crystal & case & theory & remark & ⁷¹Ga QCC (C_Q) [MHz] \\
\hline
a-InGaZnO₄ at a low density of 5.53 g/cm³ & Ga atom (bonded to 4 O; 3.40 Å from the defect) at interstitial H (charge -1; as H on metal; nearest metals In at 1.8 Å, In at 2.0 Å, In at 3.3 Å, Zn at 3.4 Å and Ga at 3.4 Å) & HSE06 on r2SCAN geometries & such values missed their lab check; a learned potential made the glass; usually not the lowest form at this charge & -24.8 \\